crystal; system; functional; remark; isotropic ¹¹⁹Sn hyperfine coupling a [MHz]; axial ¹¹⁹Sn hyperfine coupling b (A∥ = a + 2b) [MHz]
tetragonal rutile O2Sn; gallium replacing tin (Ga_Sn), charge 0, spin 1/2, about C2v symmetry, nucleus: Sn with 6 O at 2.05 to 2.09 Å, 4.84 Å from the atom with the most spin, mean of 4 alike; PBEsol on HSE06 geometries; the isotropic part lacks core polarization; 19.5; -0.27